DFT results

Task: estimate the GW (G0W0@HSE06) result for Ba2LaTaO6 (space group R-3).
Answer: calculated widest gap near the Fermi level 5.471 eV and calculated gap between filled and empty levels 5.471 eV

Task: estimate the HSE06 result for a neutral O monovacancy (V_O) (next to 3 Pt) in a sheet of O6Pt2Sn (periodic cell with 27 atoms).
Answer: calculated widest gap near the Fermi level 2.435 eV and calculated gap between filled and empty levels 2.435 eV